formula  symmetry  functional  remark  result  lab value
SbSCl<sub>9</sub>  C2/m  HSE06  -  calculated minimum direct energy gap 2.95 eV; bandgap calculated with spin–orbit coupling (SOC) 2.94 eV; calculated smallest direct gap including spin–orbit coupling (SOC) 2.94 eV  -
Na3Sm2SbTe6  C2/m  HSE06  4f levels left out  calculated minimum direct energy gap 2.35 eV; bandgap calculated with spin–orbit coupling (SOC) 2.09 eV; calculated smallest direct gap including spin–orbit coupling (SOC) 2.18 eV  -
K<sub>4</sub>Mo<sub>5</sub>O<sub>15</sub>(SeO<sub>3</sub>)<sub>2</sub>·2H<sub>2</sub>O  C2  HSE06  -  calculated minimum direct energy gap 4.14 eV; bandgap calculated with spin–orbit coupling (SOC) 4.13 eV  -
FeAsTe  P2<sub>1</sub>  HSE06  -  calculated minimum direct energy gap 1.39 eV; bandgap calculated with spin–orbit coupling (SOC) 0.98 eV; calculated smallest direct gap including spin–orbit coupling (SOC) 1.34 eV  -
EuCd(OH)<sub>2</sub>Cl<sub>2</sub>  P3m1  HSE06  -  calculated minimum direct energy gap 0.67 eV  -
Fr<sub>3</sub>TeSe  P-6  r2SCAN+rVV10  -  calculated minimum direct energy gap 1.56 eV; bandgap calculated with spin–orbit coupling (SOC) 1.27 eV; calculated smallest direct gap including spin–orbit coupling (SOC) 1.47 eV  -
BiNi<sub>2</sub>SbO<sub>6</sub>  R3  HSE06  -  calculated minimum direct energy gap 3.75 eV; bandgap calculated with spin–orbit coupling (SOC) 3.38 eV  -
half-Heusler LiCdAs  F-43m  GW (G0W0@r2SCAN)  -  calculated minimum direct energy gap 0.68 eV; Z<sub>VBM</sub> 0.74; CBM quasiparticle weight Z 0.76; bandgap calculated with spin–orbit coupling (SOC) 0.59 eV; calculated smallest direct gap including spin–orbit coupling (SOC) 0.59 eV  -
CuPtCl<sub>6</sub>  C2/m  HSE06  -  calculated minimum direct energy gap 1.64 eV; bandgap calculated with spin–orbit coupling (SOC) 1.65 eV  -
KCuP<sub>3</sub>O<sub>9</sub>  P1  HSE06  -  calculated minimum direct energy gap 4.35 eV  -
C14H14OSe  P-1  r2SCAN+rVV10  -  calculated minimum direct energy gap 3.67 eV  -
YAcO2Se  P4mm  HSE06  -  calculated minimum direct energy gap 4.16 eV; bandgap calculated with spin–orbit coupling (SOC) 3.82 eV; calculated smallest direct gap including spin–orbit coupling (SOC) 3.93 eV  -
TlGeVTe<sub>3</sub>  P2<sub>1</sub>/m  HSE06  -  calculated minimum direct energy gap 0.38 eV  -
O-form P<sub>2</sub>O<sub>5</sub>  -  HSE06  -  calculated minimum direct energy gap 7.63 eV; bandgap calculated with spin–orbit coupling (SOC) 7.63 eV  P2O5 (amorphous): optical gap = 8.6 eV (UV absorption edge)
Na<sub>2</sub>CuMnO<sub>4</sub>  P2/m  r2SCAN+U  -  calculated minimum direct energy gap 0.67 eV  -
Ag2TeO4  C2/c  HSE06  -  calculated minimum direct energy gap 1.25 eV; bandgap calculated with spin–orbit coupling (SOC) 1.23 eV; calculated smallest direct gap including spin–orbit coupling (SOC) 1.23 eV  -